First-principles data

When InAuLaGe2 (#119) is calculated with r²SCAN+D3(BJ)-ATM, the formation enthalpy is -0.51 eV/atom.